{"formula": "Sn ad-cluster of 6 atoms on Rh(111)", "case": "lowest form found, unreacted with the surface", "xc": "DFT-PBEsol", "remark": "the same calculation in r2SCAN+rVV10 missed its lab check; a larger cell may hold a lower, longer shape", "energy gain per atom on clustering of isolated adatoms (positive if clustering is favorable) [eV]": 0.07, "energy cost of splitting off one atom as an isolated adatom [eV]": 0.01, "splitting energy into 4-atom + 2-atom adsorbed clusters [eV]": -0.04, "splitting energy into 3-atom + 3-atom adsorbed clusters [eV]": 0.00}
{"formula": "Pd_2 on hydroxylated monoclinic HfO2(-111), terminal OH density 2.3 nm⁻², bridging OH density 2.3 nm⁻²", "case": "lowest form found, unreacted with the surface", "xc": "r2SCAN+rVV10", "remark": "this method missed its lab check", "energy gain per atom on clustering of isolated adatoms (positive if clustering is favorable) [eV]": -0.17, "energy cost of splitting off one atom as an isolated adatom [eV]": -0.34, "cohesive energy per atom of the adsorbed cluster, including its bonding to the surface, vs. free atoms (positive = bound) [eV]": 2.55}
{"formula": "supported magnesium cluster of 2 atoms on uncovered CoSi2(111) (Si-Co-Si trilayer-terminated)", "case": "lowest form found, unreacted with the surface", "xc": "RPBE", "remark": "the same calculation in r2SCAN+rVV10 missed its lab check", "energy gain per atom on clustering of isolated adatoms (positive if clustering is favorable) [eV]": -0.19, "energy cost of splitting off one atom as an isolated adatom [eV]": -0.38, "ΔE per atom relative to bulk metal [eV]": -0.80, "cohesive energy per atom of the adsorbed cluster, including its bonding to the surface, vs. free atoms (positive = bound) [eV]": 2.13}
{"formula": "Au6 cluster adsorbed on monolayer MoSe2", "case": "lowest form found, unreacted with the surface", "xc": "rev-vdW-DF2", "remark": "the same calculation in r2SCAN+rVV10 missed its lab check", "energy gain per atom on clustering of isolated adatoms (positive if clustering is favorable) [eV]": 1.31, "energy cost of splitting off one atom as an isolated adatom [eV]": 2.10, "ΔE per atom relative to bulk metal [eV]": 1.11, "cohesive energy per atom of the adsorbed cluster, including its bonding to the surface, vs. free atoms (positive = bound) [eV]": 2.26, "splitting energy into 4-atom + 2-atom adsorbed clusters [eV]": 1.56, "splitting energy into 3-atom + 3-atom adsorbed clusters [eV]": 2.37}
{"formula": "Fe_2 on O-terminated TiN(111), O filling every site of the next N layer", "case": "lowest form found, unreacted with the surface", "xc": "r2SCAN+rVV10", "remark": "this method missed its lab check; an idealized termination", "energy gain per atom on clustering of isolated adatoms (positive if clustering is favorable) [eV]": -0.20, "energy cost of splitting off one atom as an isolated adatom [eV]": -0.39, "ΔE per atom relative to bulk metal [eV]": 2.17, "cohesive energy per atom of the adsorbed cluster, including its bonding to the surface, vs. free atoms (positive = bound) [eV]": 2.72}
{"formula": "Bi ad-cluster of 4 atoms on Pt(111)", "case": "lowest form found, unreacted with the surface", "xc": "DFT-PBEsol", "remark": "the same calculation in r2SCAN+rVV10 missed its lab check", "energy gain per atom on clustering of isolated adatoms (positive if clustering is favorable) [eV]": -0.33, "cohesive energy per atom of the adsorbed cluster, including its bonding to the surface, vs. free atoms (positive = bound) [eV]": 4.46, "splitting energy into 2-atom + 2-atom adsorbed clusters [eV]": -0.52}
{"formula": "Mn ad-cluster of 5 atoms on Cu(100)", "case": "lowest form found, unreacted with the surface", "xc": "r2SCAN+rVV10", "remark": "this method missed its lab check", "energy gain per atom on clustering of isolated adatoms (positive if clustering is favorable) [eV]": 0.28, "energy cost of splitting off one atom as an isolated adatom [eV]": 0.39, "cohesive energy per atom of the adsorbed cluster, including its bonding to the surface, vs. free atoms (positive = bound) [eV]": 3.11, "splitting energy into 3-atom + 2-atom adsorbed clusters [eV]": 0.53}
{"formula": "adsorbed Fe 2-mer on clean rutile-type TiO2(110)", "case": "lowest form found, unreacted with the surface", "xc": "HSE06+D3(BJ)//r2SCAN+rVV10", "remark": "the same calculation in r2SCAN+rVV10 missed its lab check; the program warned about an electronic state; depends on the slab's thickness", "energy gain per atom on clustering of isolated adatoms (positive if clustering is favorable) [eV]": 0.45, "energy cost of splitting off one atom as an isolated adatom [eV]": 0.90}
{"formula": "a 6-atom Mo cluster on bare Si(100), with buckled dimers (p(2×2))", "case": "lowest form found, unreacted with the surface", "xc": "HSE06+D3(BJ)//r2SCAN+rVV10", "remark": "the same calculation in r2SCAN+rVV10 missed its lab check; may include a change of the surface itself; an atom lies within the surface; the intact adatom is only metastable; rests on an intact structure that is metastable against reacting with the surface; the program warned about an electronic state; the heaped form may be barely stable, or a saddle", "energy gain per atom on clustering of isolated adatoms (positive if clustering is favorable) [eV]": 0.87}
{"formula": "5-atom Bi cluster on clean Ge(100), p(2×2) asymmetric-dimer reconstruction", "case": "lowest form found, unreacted with the surface", "xc": "r2SCAN+rVV10", "remark": "this method missed its lab check; may include a change of the surface itself", "energy gain per atom on clustering of isolated adatoms (positive if clustering is favorable) [eV]": 0.50, "energy cost of splitting off one atom as an isolated adatom [eV]": 0.15}
{"formula": "2-atom Nb cluster on the bare (001) surface of tetragonal, β-Mo2N-type W2N", "case": "lowest form found, unreacted with the surface", "xc": "RPBE", "remark": "the same calculation in r2SCAN+rVV10 missed its lab check; rests on an intact structure that is metastable against reacting with the surface; the surface is metastable, as it has a lower form", "energy gain per atom on clustering of isolated adatoms (positive if clustering is favorable) [eV]": 0.26, "energy cost of splitting off one atom as an isolated adatom [eV]": 0.52, "ΔE per atom relative to bulk metal [eV]": 1.08, "cohesive energy per atom of the adsorbed cluster, including its bonding to the surface, vs. free atoms (positive = bound) [eV]": 5.30}
{"formula": "Mn ad-cluster of 4 atoms on Ta(110)", "case": "lowest form found, unreacted with the surface", "xc": "DFT-PBEsol", "remark": "the same calculation in r2SCAN+rVV10 missed its lab check", "energy gain per atom on clustering of isolated adatoms (positive if clustering is favorable) [eV]": 0.19, "energy cost of splitting off one atom as an isolated adatom [eV]": 0.26, "cohesive energy per atom of the adsorbed cluster, including its bonding to the surface, vs. free atoms (positive = bound) [eV]": 4.00, "splitting energy into 2-atom + 2-atom adsorbed clusters [eV]": 0.39}
{"formula": "clean AlN(10-10) surface with an adsorbed Co_2 cluster", "case": "lowest form found, unreacted with the surface", "xc": "rev-vdW-DF2", "remark": "the same calculation in r2SCAN+rVV10 missed its lab check", "energy gain per atom on clustering of isolated adatoms (positive if clustering is favorable) [eV]": 0.44, "energy cost of splitting off one atom as an isolated adatom [eV]": 0.88, "ΔE per atom relative to bulk metal [eV]": 1.92, "cohesive energy per atom of the adsorbed cluster, including its bonding to the surface, vs. free atoms (positive = bound) [eV]": 3.25}
{"formula": "a 2-atom Ni cluster on W(110), with half a layer of O in threefold hollows (2×1)", "case": "lowest form found, unreacted with the surface", "xc": "RPBE", "remark": "the same calculation in r2SCAN+rVV10 missed its lab check", "energy gain per atom on clustering of isolated adatoms (positive if clustering is favorable) [eV]": 0.08, "energy cost of splitting off one atom as an isolated adatom [eV]": 0.16, "ΔE per atom relative to bulk metal [eV]": 0.63, "cohesive energy per atom of the adsorbed cluster, including its bonding to the surface, vs. free atoms (positive = bound) [eV]": 3.50}
{"formula": "W_n cluster (n = 4) on silylated α-cristobalite SiO2(101) (OSiMe3 coverage 2.4 nm⁻², OH coverage 2.4 nm⁻²)", "case": "lowest form found, unreacted with the surface", "xc": "DFT-PBEsol", "remark": "the same calculation in r2SCAN+rVV10 missed its lab check; may include a change of the surface itself; an atom lies within the surface; rests on an intact structure that is metastable against reacting with the surface", "energy gain per atom on clustering of isolated adatoms (positive if clustering is favorable) [eV]": 4.42, "ΔE per atom relative to bulk metal [eV]": 4.37, "cohesive energy per atom of the adsorbed cluster, including its bonding to the surface, vs. free atoms (positive = bound) [eV]": 4.78, "splitting energy into 2-atom + 2-atom adsorbed clusters [eV]": 5.74}
{"formula": "cluster of 2 manganese atoms on the bare (001) face of C54 TiSi2", "case": "lowest form found, unreacted with the surface", "xc": "RPBE", "remark": "the same calculation in r2SCAN+rVV10 missed its lab check; rests on an intact structure that is metastable against reacting with the surface; the thin slab distorts; the surface is metastable, as it has a lower form", "energy gain per atom on clustering of isolated adatoms (positive if clustering is favorable) [eV]": 0.38, "energy cost of splitting off one atom as an isolated adatom [eV]": 0.76, "cohesive energy per atom of the adsorbed cluster, including its bonding to the surface, vs. free atoms (positive = bound) [eV]": 2.54}
{"formula": "a 3-atom Bi cluster on bare MgO(100)", "case": "lowest form found, unreacted with the surface", "xc": "rev-vdW-DF2", "remark": "the same calculation in r2SCAN+rVV10 missed its lab check; the flat form isn't level", "energy gain per atom on clustering of isolated adatoms (positive if clustering is favorable) [eV]": 1.52, "energy cost of splitting off one atom as an isolated adatom [eV]": 2.12, "cohesive energy per atom of the adsorbed cluster, including its bonding to the surface, vs. free atoms (positive = bound) [eV]": 2.04}
{"formula": "a 4-atom Mg cluster on Mo(110)", "case": "lowest form found, unreacted with the surface", "xc": "r2SCAN+rVV10", "remark": "this method missed its lab check; a larger cell may hold a lower, longer shape", "energy gain per atom on clustering of isolated adatoms (positive if clustering is favorable) [eV]": 0.09, "energy cost of splitting off one atom as an isolated adatom [eV]": 0.13, "ΔE per atom relative to bulk metal [eV]": -0.59, "cohesive energy per atom of the adsorbed cluster, including its bonding to the surface, vs. free atoms (positive = bound) [eV]": 2.40, "splitting energy into 2-atom + 2-atom adsorbed clusters [eV]": 0.20}
{"formula": "a 4-atom Fe cluster on bare wurtzite ZnO(10-10)", "case": "lowest form found, unreacted with the surface", "xc": "HSE06+D3(BJ)//r2SCAN+rVV10", "remark": "the same calculation in r2SCAN+rVV10 missed its lab check; the program warned about an electronic state; the flat form isn't level", "energy gain per atom on clustering of isolated adatoms (positive if clustering is favorable) [eV]": 0.24, "cohesive energy per atom of the adsorbed cluster, including its bonding to the surface, vs. free atoms (positive = bound) [eV]": 2.50}
{"formula": "Zn3 supported on 4H-SiC(0001) with one H bonded to every surface Si atom", "case": "lowest form found, unreacted with the surface", "xc": "DFT-PBEsol", "remark": "the same calculation in r2SCAN+rVV10 missed its lab check", "energy gain per atom on clustering of isolated adatoms (positive if clustering is favorable) [eV]": 0.24, "energy cost of splitting off one atom as an isolated adatom [eV]": 0.55, "ΔE per atom relative to bulk metal [eV]": 1.30, "cohesive energy per atom of the adsorbed cluster, including its bonding to the surface, vs. free atoms (positive = bound) [eV]": 0.28}
{"formula": "Ni_3 on ML 1T-PtSe2", "case": "lowest form found, unreacted with the surface", "xc": "DFT-PBEsol", "remark": "the same calculation in r2SCAN+rVV10 missed its lab check; rests on an intact structure that is metastable against reacting with the surface", "energy gain per atom on clustering of isolated adatoms (positive if clustering is favorable) [eV]": 0.15, "energy cost of splitting off one atom as an isolated adatom [eV]": 0.51, "ΔE per atom relative to bulk metal [eV]": 1.74, "cohesive energy per atom of the adsorbed cluster, including its bonding to the surface, vs. free atoms (positive = bound) [eV]": 3.72}
{"formula": "Nb3 cluster adsorbed on monolayer WS2", "case": "lowest form found, unreacted with the surface", "xc": "rev-vdW-DF2", "remark": "the same calculation in r2SCAN+rVV10 missed its lab check; the intact adatom is only metastable; a cluster changed between flat and heaped in this method", "energy gain per atom on clustering of isolated adatoms (positive if clustering is favorable) [eV]": 2.02, "energy cost of splitting off one atom as an isolated adatom [eV]": 3.31}
{"formula": "clean TaC(100) surface with an adsorbed Sb_6 cluster", "case": "lowest form found, unreacted with the surface", "xc": "r2SCAN+rVV10", "remark": "this method missed its lab check", "energy gain per atom on clustering of isolated adatoms (positive if clustering is favorable) [eV]": -0.27, "energy cost of splitting off one atom as an isolated adatom [eV]": -0.27, "cohesive energy per atom of the adsorbed cluster, including its bonding to the surface, vs. free atoms (positive = bound) [eV]": 3.10, "splitting energy into 4-atom + 2-atom adsorbed clusters [eV]": 0.61, "splitting energy into 3-atom + 3-atom adsorbed clusters [eV]": 0.16}
{"formula": "2-atom titanium cluster supported on β-Si3N4(10-10) bearing 4.5 NH2 and 4.5 NH per square nanometre", "case": "lowest form found, unreacted with the surface", "xc": "rev-vdW-DF2", "remark": "the same calculation in r2SCAN+rVV10 missed its lab check; may include a change of the surface itself; rests on an intact structure that is metastable against reacting with the surface; the flat form isn't level", "energy gain per atom on clustering of isolated adatoms (positive if clustering is favorable) [eV]": 0.86, "energy cost of splitting off one atom as an isolated adatom [eV]": 1.73}
{"formula": "supported Bi_3 cluster on bare β-phase Mo2N(001)", "case": "lowest form found, unreacted with the surface", "xc": "r2SCAN+rVV10", "remark": "this method missed its lab check; the slab's magnetism may be an artefact", "energy gain per atom on clustering of isolated adatoms (positive if clustering is favorable) [eV]": -0.48, "energy cost of splitting off one atom as an isolated adatom [eV]": -0.04, "cohesive energy per atom of the adsorbed cluster, including its bonding to the surface, vs. free atoms (positive = bound) [eV]": 3.71}
{"formula": "clean GaN(10-10) surface with an adsorbed Ru_6 cluster", "case": "lowest form found, unreacted with the surface", "xc": "DFT-PBEsol", "remark": "the same calculation in r2SCAN+rVV10 missed its lab check; the intact adatom is only metastable; a larger cell may hold a lower, longer shape; the flat form isn't level", "energy gain per atom on clustering of isolated adatoms (positive if clustering is favorable) [eV]": 1.99}
{"formula": "Nb_5 cluster on the clean Ta-terminated θ-TaN(0001) surface", "case": "lowest form found, unreacted with the surface", "xc": "DFT-PBEsol", "remark": "the same calculation in r2SCAN+rVV10 missed its lab check", "energy gain per atom on clustering of isolated adatoms (positive if clustering is favorable) [eV]": 0.71, "energy cost of splitting off one atom as an isolated adatom [eV]": 0.77, "ΔE per atom relative to bulk metal [eV]": 0.39, "splitting energy into 3-atom + 2-atom adsorbed clusters [eV]": 0.60}
{"formula": "clean TiC(100) surface with an adsorbed Al_2 cluster", "case": "lowest form found, unreacted with the surface", "xc": "r2SCAN+rVV10", "remark": "this method missed its lab check", "energy gain per atom on clustering of isolated adatoms (positive if clustering is favorable) [eV]": 0.25, "energy cost of splitting off one atom as an isolated adatom [eV]": 0.50, "ΔE per atom relative to bulk metal [eV]": 0.61, "cohesive energy per atom of the adsorbed cluster, including its bonding to the surface, vs. free atoms (positive = bound) [eV]": 3.12}
{"formula": "cluster of 6 Ir atoms on the bare monoclinic WO3(001) surface", "case": "lowest form found, unreacted with the surface", "xc": "rev-vdW-DF2", "remark": "the same calculation in r2SCAN+rVV10 missed its lab check; an atom lies within the surface", "energy gain per atom on clustering of isolated adatoms (positive if clustering is favorable) [eV]": 1.41, "energy cost of splitting off one atom as an isolated adatom [eV]": 1.78}
{"formula": "a 4-atom Re cluster on a free monolayer of MoS2, with one top S in 16 missing", "case": "lowest form found, unreacted with the surface", "xc": "HSE06+D3(BJ)//r2SCAN+rVV10", "remark": "the same calculation in r2SCAN+rVV10 missed its lab check; each separated part has a vacancy of its own; rests on an intact structure that is metastable against reacting with the surface", "energy gain per atom on clustering of isolated adatoms (positive if clustering is favorable) [eV]": -0.04, "splitting energy into 2-atom + 2-atom adsorbed clusters [eV]": 2.38}
{"formula": "clean ZrN(100) surface with an adsorbed Re_6 cluster", "case": "lowest form found, unreacted with the surface", "xc": "r2SCAN+rVV10", "remark": "this method missed its lab check; the program warned about an electronic state", "energy gain per atom on clustering of isolated adatoms (positive if clustering is favorable) [eV]": 1.68, "energy cost of splitting off one atom as an isolated adatom [eV]": 1.46, "ΔE per atom relative to bulk metal [eV]": 2.07, "cohesive energy per atom of the adsorbed cluster, including its bonding to the surface, vs. free atoms (positive = bound) [eV]": 5.89, "splitting energy into 4-atom + 2-atom adsorbed clusters [eV]": 2.59, "splitting energy into 3-atom + 3-atom adsorbed clusters [eV]": 3.94}
{"formula": "clean NiAl(110) surface with an adsorbed Pd_2 cluster", "case": "lowest form found, unreacted with the surface", "xc": "RPBE", "remark": "the same calculation in r2SCAN+rVV10 missed its lab check", "energy gain per atom on clustering of isolated adatoms (positive if clustering is favorable) [eV]": 0.05, "energy cost of splitting off one atom as an isolated adatom [eV]": 0.10, "cohesive energy per atom of the adsorbed cluster, including its bonding to the surface, vs. free atoms (positive = bound) [eV]": 3.24}